First-principles data

When nickel replacing gallium (Ni(Ga)) in GaAs (charge state 0, 3 unpaired spins) is calculated with r²SCAN, the distance between Ni and its 4 nearest As neighbours is 2.35 Å and the Ni–As stretching force constant for the 4 nearest As neighbors is 5.3 eV/Å².